Formula, Space group, System, Theory, Result
Se5 V2, "Pmmn, No. 59", -, r2SCAN+D3(BJ), hole mass (harmonic mean over directions) 0.771 m_e
gamma-selenium dioxide, -, -2% (001) biaxial strain, r2SCAN+D3(BJ), "hole mass (harmonic mean over directions) 2.406 m_e; energy relative to the unstrained cell 4.007 meV/atom; mean in-plane stress, positive in tension -2.052 GPa"